According to harmonic transition-state theory on optB88-vdW//rev-vdW-DF2, cyclo[CCH2CH2CHCCH2CHCH]* + O* → cyclo[CCH2CHCHCCH2CHCH]* + OH* on Rh(100) (remark: the same calculation in rev-vdW-DF2 missed its lab check on barriers) has a log10 of the forward rate constant in site⁻¹ s⁻¹ at 200 °C and unit coverages of 1.7, a log10 of the forward rate constant in site⁻¹ s⁻¹ at 300 °C and unit coverages of 3.6, a log10 of the forward rate constant in site⁻¹ s⁻¹ at 400 °C and unit coverages of 4.9 and a log10 of the reverse rate coefficient in s⁻¹ per surface site at 300 °C, for unit coverages of the reacting species of 1.8.
At the harmonic transition-state theory on r²SCAN+rVV10//rev-vdW-DF2 level, the reaction AlCpI* → AlI* + (Cp)* on Al/Cu-terminated θ-CuAl2(101) (remark: the same calculation in rev-vdW-DF2 missed its lab check on barriers) shows a base-10 logarithm of the forward reaction rate constant in s⁻¹ at 200 °C of 8.6, a base-10 logarithm of the forward reaction rate constant in s⁻¹ at 300 °C of 9.2, a base-10 logarithm of the forward reaction rate constant in s⁻¹ at 400 °C of 9.7 and a log10 of the reverse rate coefficient in s⁻¹ per surface site at 300 °C, for unit coverages of the reacting species of 8.7.
At the harmonic transition-state theory on optB88-vdW//rev-vdW-DF2 level, *HCOOH → *CHOH + *O on CO*-precovered Mo(321), 9.0 CO* nm⁻² (lateral cell area: 1.11 nm²) (remark: the same calculation in rev-vdW-DF2 missed its lab check on clean surfaces' barriers; the surface itself rearranges; the layer has a lower arrangement that the search missed; the barrier may be too high, as the path starts above the reactants' lowest state; the layer rearranges into a higher form than its reference, and a lower one may exist; the search may have missed a lower arrangement of the layer) shows a base-10 logarithm of the forward reaction rate constant in s⁻¹ at 200 °C of 9.1, a base-10 logarithm of the forward reaction rate constant in s⁻¹ at 300 °C of 9.7 and a base-10 logarithm of the forward reaction rate constant in s⁻¹ at 400 °C of 10.2.
According to harmonic transition-state theory on rev-vdW-DF2, the reaction Ru(Me-amd)2(CO)2* → Ru(Me-amd)2(CO)* + CO* on Ru(10-15) precovered with 5.9 NH per nm² (1.69 nm² cell, Me-amd: N,N'-dimethylacetamidinate) (remark: this method missed its lab check on clean surfaces' barriers; the layer rearranges into a higher form than its reference, and a lower one may exist; the search may have missed a lower arrangement of the layer; may be too fast, as any rise to the separated fragments isn't counted) has a base-10 logarithm of the forward reaction rate constant in s⁻¹ at 200 °C of 9.2, a base-10 logarithm of the forward reaction rate constant in s⁻¹ at 300 °C of 9.8 and a base-10 logarithm of the forward reaction rate constant in s⁻¹ at 400 °C of 10.3.
According to harmonic transition-state theory on rev-vdW-DF2, the elementary step CF3C(O)2CHC(CF3)O* + * → CF3C(O)2CC(CF3)O* + H* on Ir(100) (remark: this method missed its lab check on barriers) has a base-10 logarithm of the forward reaction rate constant in s⁻¹ at 200 °C of 7.8, a base-10 logarithm of the forward reaction rate constant in s⁻¹ at 300 °C of 8.7, a base-10 logarithm of the forward reaction rate constant in s⁻¹ at 400 °C of 9.4 and a log10 of the reverse rate coefficient in s⁻¹ per surface site at 300 °C, for unit coverages of the reacting species of 5.8.
According to harmonic transition-state theory on r²SCAN+rVV10//rev-vdW-DF2, the step AlF* + H* ⟶ HF* + Al* on the mixed Al/Ru-terminated RuAl(110) slab (remark: the same calculation in rev-vdW-DF2 missed its lab check on barriers; the slab's lower magnetic state isn't used) has a log10 of the forward rate constant in site⁻¹ s⁻¹ at 200 °C and unit coverages of -14.5, a log10 of the forward rate constant in site⁻¹ s⁻¹ at 300 °C and unit coverages of -9.6, a log10 of the forward rate constant in site⁻¹ s⁻¹ at 400 °C and unit coverages of -6.2 and a log10 of the reverse rate coefficient in s⁻¹ per surface site at 300 °C, for unit coverages of the reacting species of 12.0.
At the harmonic transition-state theory on rev-vdW-DF2 level, the dissociation of adsorbed SiH2I into adsorbed SiH2 and I on the Co/Si-terminated CoSi2(110) surface (remark: this method missed its lab check on barriers) shows a base-10 logarithm of the forward reaction rate constant in s⁻¹ at 200 °C of 12.2, a base-10 logarithm of the forward reaction rate constant in s⁻¹ at 300 °C of 12.3, a base-10 logarithm of the forward reaction rate constant in s⁻¹ at 400 °C of 12.3 and a log10 of the reverse rate coefficient in s⁻¹ per surface site at 300 °C, for unit coverages of the reacting species of 9.7.